Calculated properties

O vacancy near the amorphous Al2O3/amorphous In3GaZn2O8 interface, 2.6 Å into the amorphous In3GaZn2O8 from interface 1, total charge 0, reaction: the O vacancy + H2 → 2 H on its cations | RPBE (remark: one path at one site in one model; not checked against measurements) | energy of the transition state relative to the neutral site alone and H2 in the gas 1.90 eV | energy of the final state relative to the neutral site alone and H2 in the gas 1.20 eV
bare Rh(111) surface, C atom (in C2H5; bonded to 2 H and C, and to 2 Rh of the surface) of reacted ZnEt2 (split into C2H5Zn (on Rh) and C2H5 (on Rh)), adsorbed at a surface density of 1.01 × 10¹⁴ per cm² | PBEsol ΔSCF on r2SCAN+rVV10 geometries (remark: its lab check passed, but had no case like this; other products may be lower) | core-level C 1s binding energy (from the Fermi level, calibrated to one measured line) 284.00 eV
wurtzite Al0.75Sc0.25N:Hf with 6.25% cation-site substitution and 2.08% of cation sites vacant for charge compensation, (0001)-oriented film at 0% biaxial strain, single Al32Sc12Hf3N48 special quasirandom structure | LDA (remark: not checked against measurements) | longitudinal sound speed along c at open circuit 8.09 km/s
CH3C* dissociation to CH2C* + H* at the (111) surface of platinum | rev-vdW-DF2 | C-H distance in the transition state (breaking bond) 1.64 Å | magnitude of the transition state's imaginary frequency (rigid slab) 742 cm-1 | net Bader charge on the adsorbate in the transition state 0.00 e | zero-point correction to the forward barrier -0.13 eV
reaction AlH(Cp)* → Al(Cp)* + H* on Al-terminated γ-TiAl(110) | harmonic transition-state theory on rev-vdW-DF2 (remark: this method missed its lab check on barriers) | log10 of the forward rate constant in s⁻¹ (200 °C) 8.8 | log10 of the forward rate constant in s⁻¹ (300 °C) 9.7 | log10 of the forward rate constant in s⁻¹ (400 °C) 10.3 | log10 of the backward rate constant in s⁻¹ (300 °C, per site at unit coverages) 5.6
a-InGaZnO4 (cooling rate 270 K/ps), O atom (bonded to 1 In, 1 Ga and 1 Zn; 3.70 Å from the defect) at interstitial H (charge -1; as a hydroxyl; nearest metals Zn at 2.4 Å, Zn at 2.5 Å, In at 2.7 Å, In at 2.8 Å and Ga at 3.2 Å) | r²SCAN (remark: not checked against measurements; a learned potential made the glass; metals trap two of the electrons, and in HSE06 such forms are almost never as stable as charge +1; without the cell's charged background, about 0.2 eV higher per unit of positive charge; with the core hole its sign may differ) | initial-state O 1s binding-energy shift (relative to its element's mean in the defect-free film) -0.62 eV | initial-state O 1s binding-energy shift (relative to the same atom without the defect) 0.00 eV
a-SiO2 with an OH site density of 4.1 sites/nm², reaction [C2H2N3]* + Mo(CO)6 → [C2H2N3]Mo(CO)5* + CO at a full inhibitor layer of 1,2,4-triazole (bound by triazole + OH* → C2H2N3* + H2O; 3.4 per nm²), at a gas pressure of 10 Pa, in a 1.45 nm² simulation cell | transition-state theory on r2SCAN+rVV10 (remark: not checked against measurements; an unconfirmed saddle; one patch of a glass that a learned potential made; the slab has a lower form; with estimated vibrations) | log10 of the net rate per site in s⁻¹, ignoring competing reactions (150 °C) -9.9 | log10 of the net rate per site in s⁻¹, ignoring competing reactions (250 °C) -7.9 | log10 of the net rate per site in s⁻¹, ignoring competing reactions (350 °C) -6.5
an isolated pair of neutral F and Os atoms, lowest electronic state found, relative to the separate atoms | scalar-relativistic PBE0 (remark: not checked against measurements) | interaction energy (0.5 Å apart) 1000.9 eV | interaction energy (0.6 Å apart) 539.8 eV | interaction energy (0.7 Å apart) 297.2 eV
SiMe4 adsorbed on bare Si0.5Ge0.5(100), with buckled dimers (p(2×2)), non-dissociative adsorption, θ = 0.82 nm⁻² | RPBE-D3//r2SCAN+rVV10 (remark: the same calculation in r2SCAN+rVV10 missed its lab check; one random arrangement of the alloy) | adsorption energy (negative if bound) -0.44 eV
gas-phase reaction BiH2(iPr) → BiH + C3H8 | transition-state theory on CCSD(T)//PBE0-D3(BJ) (remark: not checked against measurements; the products need a change of spin) | log10 of the high-pressure rate constant in s⁻¹ (200 °C) -2.7 | log10 of the high-pressure rate constant in s⁻¹ (300 °C) 0.2 | log10 of the high-pressure rate constant in s⁻¹ (400 °C) 2.1
transition state of the gas-phase reaction Hf(N(CH3)2)3Cp + HOSiH2OSiH2OH → Hf(OSiH2OSiH2OH)(N(CH3)2)2Cp + HN(CH3)2, singlet path; second reactant: a molecular model of a pair of neighbouring silanols; surface modeled: silica | ωB97X-D3(BJ) | Hf-N distance (breaking bond) 2.14 Å | Hf-N Mayer bond order (breaking bond) 0.81 | H-O distance (breaking bond) 1.02 Å | H-O Mayer bond order (breaking bond) 0.75 | Hf-O distance (forming bond) 2.98 Å | Hf-O Mayer bond order (forming bond) 0.23
(0001) twin in TaN (WC prototype) | r²SCAN (remark: not checked against measurements; may not be converged) | work of separation 7.90 J/m²